Simulation summary

orthorhombic La2 P1 Pt8 [Amm2], +0.8% axial strain in the [100] direction / r2SCAN / mean atomic volume: 18.7 A^3/atom